We ran DFT (PBE) on Pb2SnTiO6 (Pmm2) and found that its electron band mass is 0.60 m_0.
We ran DFT (PBEsol) on B2MnNb2 (P4/mbm, #127) (no spin) and found that its density of states within about 0.2 eV of the Fermi energy is 0.640 states/eV per atom and its energy relative to the FM-initialized state is 11.57 meV per Mn atom.
We ran rev-vdW-DF2 on Pt5SSe6Te3 (P3m1, #156) (+0.5% biaxial strain in the (0001) plane) and found that its volume is 21.6 Å³/atom.
We ran DFT (PBE) on Cu2HgS4Sn (Pmn2_1, #31) and found that its relative total energy (I-42m phase taken as zero) is 4.62 meV/atom.
When SbGaSe2Te (Pm) (+4.5% uniaxial strain along [100]) is calculated with r2SCAN+D4, the density of states within about 0.2 eV of the Fermi energy is 0.262 states/eV per atom.
When MgNiO2 (Fd-3m, #227) is calculated with DFT (PBE), the largest on-site spin moment is 1.561 Bohr magnetons.
When Ge2SSe3Sn2 (Pm, #6) (+1.6% biaxial strain in the (001) plane) is calculated with rev-vdW-DF2, the maximum distance from S to its first-shell neighbors is 2.545 Å and the lattice strain Δd/d0 of the (001) planes is -0.871 %.
We ran r2SCAN+rVV10 on IrRu3 (Imm2, #44) and found that its density of states within about 0.2 eV of the Fermi energy is 0.756 states/eV per atom and its average electron speed at the Fermi level is 6.307 10⁵ m/s.